Calculated properties

## amorphous HfO2 with 6.7 OH per nm², Hf(NO3)4 adsorbed on a full inhibitor layer of bis(dimethylamino)dimethylsilane (bound by SiMe2(NMe2)2 + H* → SiC4H12N* + C2H7N; 1.7 per nm²), 1.19 nm² cell, gas at 10 Pa
transition-state theory on rev-vdW-DF2//r²SCAN+rVV10 results
remark: not checked against measurements; one patch of a glass that a learned potential made; with estimated vibrations
log10 of the equilibrium fractional coverage by the intact molecule, ignoring reactions (250 °C): -10.2

## bare (100) face of TiN, RuO4 adsorbed on a full inhibitor layer of 1-hexyne (bound by BuCCH → C6H9* + ½ H2; 5.6 per nm²), surface cell area 1.78 nm², p = 10 Pa
transition-state theory on r²SCAN+rVV10 results
remark: not checked against measurements; it binds more strongly between the inhibitors; its electronic state is in doubt; the adsorbed precursor is ionized, so this holds only at about one per cell; with estimated vibrations
log10 of the equilibrium fractional coverage by the intact molecule, ignoring reactions (250 °C): -4.4

## clean (110) facet of W, (diisopropylamino)silane adsorbed on a full inhibitor layer of aniline (bound by aniline → C6H6N* + ½ H2; 2.7 per nm²), surface cell area 1.48 nm², p = 10 Pa
transition-state theory on optB88-vdW//r²SCAN+rVV10 results
remark: not checked against measurements; the inhibitors move aside, over an unknown barrier; with estimated vibrations
log10 of the equilibrium fractional coverage by the intact molecule, ignoring reactions (250 °C): -0.3

## clean (111) facet of Cu, bis(cyclopentadienyl)dimethylhafnium adsorbed on a full inhibitor layer of acetylacetone (enol) (bound by Hacac → C5H7O2* + ½ H2; 2.7 per nm²), surface cell area 1.48 nm², p = 10 Pa
transition-state theory on optB88-vdW//r²SCAN+rVV10 results
remark: not checked against measurements; with estimated vibrations
log10 of the equilibrium fractional coverage by the intact molecule, ignoring reactions (250 °C): -6.5

## a-SiO₂ with a surface OH coverage of 4.1 per nm², H2O adsorbed on a full inhibitor layer of butyl(dimethylamino)dimethylsilane (bound by SiMe2(nBu)(NMe2) + H* → SiC6H15* + C2H7N; 2.1 per nm²), surface cell area 1.45 nm², p = 10 Pa
transition-state theory on rev-vdW-DF2//r²SCAN+rVV10 results
remark: r2SCAN+rVV10 missed its lab check on layers' densities and losses; one patch of a glass that a learned potential made; the slab has a lower form
log10 of the equilibrium fractional coverage by the intact molecule, ignoring reactions (250 °C): -8.8

## clean (0001) facet of Ru, bis(ethylcyclopentadienyl)ruthenium adsorbed on a full inhibitor layer of 1,3-diisopropylimidazol-2-ylidene (bound by IiPr → C9H15N2* + ½ H2; 1.9 per nm²), less one molecule per cell,, surface cell area 1.57 nm², p = 10 Pa
transition-state theory on rev-vdW-DF2//r²SCAN+rVV10 results
remark: not checked against measurements; with estimated vibrations
log10 of the equilibrium fractional coverage by the intact molecule, ignoring reactions (250 °C): -7.1